Simulation summary

harmonic transition-state theory on r²SCAN+rVV10//rev-vdW-DF2 gives the reaction Mo(CH2CHCH2)Cp(CO)2* → Mo(CH2CHCH2)(CO)2* + (Cp)* on Mo(110) precovered with 11.4 H per nm² (1.75 nm² cell) (remark: the same calculation in rev-vdW-DF2 missed its lab check on clean surfaces' barriers; a lower path may have been missed; only an estimate, as no saddle converged; may be too fast, as any rise to the separated fragments isn't counted; DFT didn't follow the whole path) a log10 of the reaction probability per collision from the gas (300 °C, if the layer doesn't block it) of -4.5.

harmonic transition-state theory on optB88-vdW//rev-vdW-DF2 predicts that Si2H6* dissociation to 2 SiH3* on Rh(111) pre-covered with 4.0 Cl atoms/nm² (slab cell with a surface area of 1.01 nm²) (remark: the same calculation in rev-vdW-DF2 missed its lab check on clean surfaces' barriers; the path may rise further; any barrier to entering the layer is left out; only an estimate, as no saddle converged; further bonds break past the saddle) has a log10 of the reaction probability per collision from the gas (300 °C, if the layer doesn't block it) of 0.0.